Σ9 (221)[1-10] symmetric tilt grain boundary in face-centred cubic Al with Cd replacing Al at the boundary, boundary decorated with one Cd atom per 0.48 nm², elongated along its normal at 0 K with the cross-section held fixed, bicrystal cell of 80 sites, smallest width 5.6 Å, interboundary distance 14 Å by r²SCAN -> mean in-plane stress at the peak normal stress, tension positive 8.2 GPa, shear traction on the boundary plane at the peak normal stress 0.2 GPa
a perfect crystal of L12 Al3Sc, pulled normal to (111) at 0 K with the lateral lattice held and no shear, in its smallest cell, which allows no slip by r²SCAN -> mean in-plane stress at the peak normal stress, tension positive 3.6 GPa